DFT results

transition-state theory on HSE06-D3(BJ)//r²SCAN+rVV10 run on a-HfO2 with an OH site density of 6.7 sites/nm², (cyclopentadienyl)tris(dimethylamido)hafnium adsorbed on a full inhibitor layer of butanethiol (bound by BuSH + OH* → C4H9S* + H2O; 3.3 per nm²), less one molecule per cell,, 1.19 nm² cell, gas at 10 Pa (remark: not checked against measurements; one patch of a glass that a learned potential made; with estimated vibrations) finished: log10(equilibrium coverage) of the molecularly adsorbed species at 250 °C, as a fraction of sites and with reactions neglected = -7.4